DFT results

formula & case & theory & remark & net per-cycle Ru growth at 400 °C [atoms/nm²] \\
\hline
thermal ALD of Ru on Ru(0001) from Ru(cymene)(chd), then NH3, then H2 & doses: 10 Pa for 2 s then 100 Pa for 10 s then 100 Pa for 10 s, with 5 s purges, chd: 1,3-cyclohexadiene, cymene: p-cymene & a mean-field microkinetic model on rev-vdW-DF2 (worse than guessing on published processes) & this model missed its lab check; the model has no sink for the precursor's carbon, so any that stays limits growth; self-limited growth, with solid C favoured & 0.30 \\